DFT results

Task: estimate the r2SCAN+U+rVV10 result for Tl3MnBr6 in P-1, No. 2.
Answer: distance between the nearest manganese and bromine atoms 2.57 Å and distance between the nearest thallium and bromine atoms 2.74 Å

Task: estimate the r²SCAN result for Hf4ZnC3 in P63/mmc, No. 194.
Answer: 5d-projected local density of states at the Fermi level per eV per hafnium atom 0.30, 3d-projected local density of states at the Fermi level per eV per zinc atom 0.012 and 2p-projected local density of states at the Fermi level per eV per carbon atom 0.058

Q: What does r2SCAN+U give for Zn2V3O8 in P1, No. 1?
A: The elastic tensor component C45 is 2.0 GPa, the elastic tensor component C46 is 7.1 GPa and the elastic tensor component C56 is 25.9 GPa.

Q: What does r²SCAN give for Ca2Ir2In in C2/c, No. 15?
A: The nearest-neighbour spacing d(Ir–Ir) is 2.46 Å, the distance between the nearest iridium and indium atoms is 2.69 Å and the distance between the nearest calcium and iridium atoms is 2.98 Å.

Task: estimate the r²SCAN result for MgTiPdIn in P4mm, No. 99.
Answer: local magnetic moment on Ti 0.76 μ_B and local magnetic moment on Pd 0.07 μ_B

Task: estimate the r²SCAN result for Sr2BiF2 in I4/mmm.
Answer: bare Drude plasma energy 4.35 eV, lowest bare plasma energy over all polarisations 0.04 eV, lowest-energy plasmon 2.57 eV, spectral width of the transmission window above the plasmon 1.15 eV, plasmonic figure of merit −ε′/ε″ at 633 nm 1.6 and solar energy absorption of an opaque layer 43 %

Q: What does r2SCAN+rVV10 give for Ba3LaBiS6 in R-3c, No. 167?
A: The barium electric field gradient (Vzz) is -3.55 ×10²¹ V/m², the quadrupole asymmetry parameter for barium is 0.84, the modulus of the barium nuclear quadrupole coupling e²Qq/h is 20.3 MHz, the highest-frequency Ba NQR line is 11.3 MHz, the lanthanum electric field gradient (Vzz) is -12.4 ×10²¹ V/m² and the quadrupole asymmetry parameter for lanthanum is 0.00.

Q: What does r²SCAN give for Y3PdZn3 in Imm2, No. 44?
A: The bulk resistivity times mean free path along the axis where the product is largest is 44.7 ×10⁻¹⁶ Ω m² and the spin polarization P of the electric current is -6 %.